TlCdMnCl5 (C2/c) by r2SCAN+U+rVV10 => VBM-referenced center of mass of the occupied Mn 3d partial DOS -2.51 eV, Cl 3p electron count per atom (filled states) 5.6, VBM-referenced center of mass of the occupied Cl 3p partial DOS -1.96 eV
CsNdMgTe3 (Cmcm) by r2SCAN+rVV10 (remark: 4f levels left out) => theoretical smallest direct gap 2.03 eV, theoretical Eg^SOC 1.66 eV, theoretical SOC-corrected minimum direct gap 1.78 eV